Computed values

Crystal, Space group, System, Theory, Remark, Result
splitting of surface-bound NO into adsorbed nitrogen and oxygen atoms on Co/Si-terminated CoSi2(110), -, -, rev-vdW-DF2, -, N-O distance in the transition state (breaking bond) 1.80 Å; magnitude of the transition state's imaginary frequency (rigid slab) 369 cm-1; net Bader charge on the adsorbate in the transition state -2.09 e; zero-point correction to the forward barrier -0.07 eV
the reaction SiN(C(CH3)(NCH3))(CH3)* → Me-amd* + Si* on Co/Si-terminated CoSi(100), -, "Me-amd: N,N'-dimethylacetamidinate", harmonic transition-state theory on optB88-vdW//rev-vdW-DF2, "the same calculation in rev-vdW-DF2 missed its lab check on barriers; no saddle, as the path falls straight to the products", "log10 of the forward rate constant in s⁻¹ (200 °C) 12.3; log10 of the forward rate constant in s⁻¹ (300 °C) 12.5; log10 of the forward rate constant in s⁻¹ (400 °C) 12.6; log10 of the backward rate constant in s⁻¹ (300 °C, per site at unit coverages) 6.9"
amorphous Al2O3 film surface with an areal OH density of 7.2/nm², -, "reaction O-H* + MoO2Cl2 → O-MoO2Cl* + HCl at a full inhibitor layer of ethanethiol (bound by EtSH + OH* → C2H5S* + H2O; 4.5 per nm²), 1.11 nm² cell, gas at 10 Pa", transition-state theory on optB88-vdW//r2SCAN+rVV10, not checked against measurements; an unconfirmed saddle; one patch of a glass that a learned potential made; the separated products may be too high; the slab has a lower form; with estimated vibrations, "log10 of the net rate per site in s⁻¹, ignoring competing reactions (250 °C) -6.7; log10 of the net rate per site in s⁻¹, ignoring competing reactions (400 °C) -5.6; log10 of the net rate per site in s⁻¹, ignoring competing reactions (550 °C) -4.9"
a 6-atom Pt cluster on Al(111), -, "lowest form found, unreacted with the surface", RPBE, "the same calculation in r2SCAN+rVV10 missed its lab check; a larger cell may hold a lower, longer shape; rests on an intact structure that is metastable against reacting with the surface; a cluster reacted with the surface in this method", binding energy per atom against isolated adatoms (positive if bound) -0.04 eV; energy to detach one atom as an isolated adatom -0.24 eV; energy per atom relative to the bulk metal -0.77 eV; binding energy per atom against free atoms (positive if bound) 5.60 eV; energy to split into adsorbed clusters of 3 and 3 atoms -0.67 eV
diamond cubic Si, Fd-3m, "Sn on Si's site next to interstitial C, charge 0, Cs symmetry, local vibrational mode: the 3rd highest of 3, mostly of atoms other than the defect's C", PBEsol at r2SCAN's lattice, -, "harmonic wavenumber (64-site cell, one k-point) 527 cm-1"
bare W(110), -, "ordered monolayer of the alcohol C18H38O (R-OH → RO* + ½ H2, R = octadecyl), 3.54 molecules per nm², 1 per cell", BEEF-vdW on rev-vdW-DF2 geometries, this kind of calculation missed its lab check; such changes were mostly too negative, change in work function on coating -1.90 eV
nitrogen–molybdenum neutral-atom pair in isolation, -, "lowest electronic state found, classical scattering by the repulsive part of the potential, by centre-of-mass energy", scalar-relativistic r2SCAN, not checked against measurements, momentum-transfer cross section (at 100 eV) 2.44 Å²; momentum-transfer cross section (at 300 eV) 1.52 Å²; momentum-transfer cross section (at 1000 eV) 0.741 Å²; momentum-transfer cross section (at 3000 eV) 0.329 Å²
the gas-phase reaction InCl2(OPh) → InCl2 + OPh, -, -, a collision-limit estimate on PBE0-D3(BJ), not checked against measurements, log10 of an upper bound on the high-pressure rate constant in s⁻¹ (200 °C) -3.6; log10 of an upper bound on the high-pressure rate constant in s⁻¹ (300 °C) 0.4; log10 of an upper bound on the high-pressure rate constant in s⁻¹ (400 °C) 3.2